DFT results

Compound & Symmetry & Case & Method & Remark & Result \\
\hline
orthorhombic BaSrSi(100) surface & Pnma & 12.6 Å thick & LDA & - & ionization energy 0.79 eV \\
rock salt gallium mononitride & Fm$\bar{3}$m & Li substitutional on Ga (Li$_{Ga}$), 1/27 substitution & r2SCAN & - & lattice constant a 4.217 Å; mean distance from the doped site to its 6 nearest neighbours 2.198 Å; change in volume per atom -0.012 % \\
famatinite (Cu$_{3}$SbS$_{4}$) & - & I substitutional on S (I$_{S}$), 1/16 substitution & r2SCAN & - & lattice constant a 5.426 Å; lattice constant c 10.87 Å; mean distance from the doped site to its 4 nearest neighbours 2.802 Å; change in volume per atom 3.261 % \\
ScSbSe2Te & Cm & sheet, 1 layer & HISS+SOC & doubtful & electron affinity 3.52 eV \\
tetragonal CaLaCo$_{4}$Ge$_{4}$(101) surface & P4/mmm & 3.7 Å thick & HSE06 & - & work function 4.68 eV \\
orthorhombic Li$_{2}$MgCl$_{4}$ & Cmmm & Sb substitutional on Mg (Sb$_{Mg}$), 1/4 substitution & BEEF-vdW & - & net spin moment of the cell 0.998 μB; largest spin moment on one atom 0.356 μB \\
tetragonal Sr$_{2}$Ir$_{3}$CuGa$_{4}$ & P$\bar{4}$m2 & Ca substitutional on Sr (Ca$_{Sr}$), x_Ca = 25% & HSE06 & - & density of states within about 0.4 eV of the Fermi level 0.369 states/eV per atom \\
tetragonal CdSb$_{2}$ & I4$_{1}$22 & Si substitutional on Sb (Si$_{Sb}$), 1/16 substitution & HSE06 & doubtful: it includes the strain energy of another functional's geometry & substitution energy 1.62 eV \\
orthorhombic K$_{2}$AuAgO$_{4}$(010) surface & Amm2 & 10.7 Å thick & HSE06 & - & calculated band gap 1.75 eV \\
monoclinic C$_{2}$HO$_{2}$ & P2$_{1}$/m & Br substitutional on O (Br$_{O}$) (site 4 of 4), 1/16 substitution & r2SCAN+D3(BJ) & - & lattice constant a 6.209 Å; lattice constant b 5.452 Å; lattice constant c 6.090 Å; mean distance from the doped site to its nearest neighbour 1.833 Å; change in volume per atom 9.215 % \\
Zr2RuZn & P4/mmm & (110) surface, 4.6 Å film & r2SCAN+D3(BJ)-ATM & - & surface energy 1.96 J/m2 \\
Y5S7 & C2/m & - & rev-vdW-DF2 & - & density of states within about 0.4 eV of the Fermi level 0.174 states/eV per atom \\
trigonal InAl$_{3}$P$_{2}$Sb$_{2}$(11$\bar{2}$0) surface & P3m1 & 10.4 Å thick & PBEsol & - & calculated smallest direct gap 1.123 eV \\
Al2SbBi & I-42d & (110) surface, 17.7 Å film & PBEsol & - & ionization energy 4.56 eV \\
orthorhombic Mg$_{2}$In$_{5}$Bi(100) surface & Pbam & 6.8 Å thick & PBEsol & doubtful: the cells may differ in a second way, such as a distortion that only some of them made, so their differences needn't come from the stated change & surface energy 0.44 J/m2 \\
trigonal MgInVCl$_{6}$(11$\bar{2}$0) surface & P312 & 6.3 Å thick & HSE06 & - & calculated band gap 2.77 eV \\
Sc2Se & P63/mmc & Cl substituting for Se, 1 in 8 & rVV10 & doubtful: it includes the strain energy of another functional's geometry & substitution energy -0.30 eV \\
Y2Rh2In & C2/m & Sc substituting for Y, 1 in 12 & r2SCAN & - & density of states within about 0.4 eV of the Fermi level 0.603 states/eV per atom \\
In2AlAs3 & P63mc & - & r2SCAN & - & lattice constant a 4.204 Å; lattice constant c 20.79 Å \\
monoclinic CoNi$_{4}$Cu$_{5}$(100) surface & C2/m & 12.4 Å thick & HISS & doubtful & work function 4.24 eV \\
monoclinic WMoS$_{4}$ & Pc & two-dimensional crystal, layer count 1 & HSE06+D3 & - & cleavage energy 0.35 J/m2 \\
cubic Rb$_{2}$LiCdF$_{6}$ & Fm$\bar{3}$m & neutral Li antisite on the Cd site (Li$_{Cd}$), periodic cell with 40 atoms & mBEEF & doubtful: the average over energy may be far from the value at the Fermi level itself, and can even change the other way & density of states within about 0.4 eV of the Fermi level 0.938 states/eV per atom \\
hexagonal RuCo$_{3}$(11$\bar{2}$0) surface & P$\bar{6}$m2 & 6.4 Å thick & r2SCAN & - & density of states within about 0.2 eV of the Fermi level 0.891 states/eV per atom; spin polarisation near the Fermi level -26.48 %; largest spin moment on one atom 2.033 μB \\
trigonal LaScNi$_{2}$Sn$_{2}$(10$\bar{1}$0) surface & P$\bar{3}$m1 & 3.8 Å thick & HSE03 & - & work function 4.26 eV \\